Calculated properties

## a C dangling bond (backed by three Si, a C adatom over a second-layer C) with added SH near the interface of SiO2 on the polar faces of 4H-SiC, 0.4 Å into the amorphous SiO2 from interface 1, the Si face, (0001), of 4H-SiC against SiO2
HISS results
remark: one site in one model; a lower structure may be missing; the passivant also bonds to other atoms; the defect moves or rebonds away from this site; a nearby site is lower; a lower state of another sort isn't counted; its depth differs with its charge; the same calculation in HSE06 missed its lab check
+1/0 CTL referenced to the 4H-SiC VBM: 2.41 eV